{"formula": "FePtCu2", "sg": "I-4m2", "case": "silver atom occupying a platinum lattice site, 1 out of 8", "xc": "vdW-DF-C09", "remark": "doubtful: it includes the strain energy of another functional's geometry", "ΔE_sub [eV]": 1.32}
{"formula": "Li4IrO5", "sg": "I4/m", "case": "(110) surface, 9.4 Å film", "xc": "HSE06", "work function [eV]": 5.14}
{"formula": "In3GaPAs3", "sg": "Cm", "case": "(010) surface, 6.3 Å film", "xc": "HSEsol", "computed lowest direct band-gap energy E_dir [eV]": 1.320}
{"formula": "LiCrSe2 (11-20)", "sg": "R-3m", "case": "7.3 Å slab", "xc": "SevenNet-l3i5 (machine-learned potential)", "specific surface energy [J/m2]": 0.61}